DFT-LDA predicts that an atomically thin sheet of monoclinic VWS4 in Cm, No. 8 (2 layers) has a density of states N(E) averaged over approximately EF ± 0.2 eV of 0.498 states/eV per atom.
optB86b-vdW gives the (10-10) surface of TiCu2 in P6/mmm (7.3 Å film) a density of states N(E) averaged over approximately EF ± 0.2 eV of 1.055 states/eV per atom.
hybrid DFT (HSE06) gives tetragonal Al5Ni2Zr (100) in I4/mmm, No. 139 (6.0 Å film) a density of states N(E) averaged over approximately EF ± 0.2 eV of 0.276 states/eV per atom.
DFT (PBEsol) predicts that the (110) surface of Y2AuAg3 in P4mm (5.2 Å film) has a density of states N(E) averaged over approximately EF ± 0.2 eV of 0.874 states/eV per atom.